monoclinic PdAu6In2 (space group C2/m)
functional: SevenNet-l3i5 (machine-learned potential)
volume: 18.6 Å³ per atom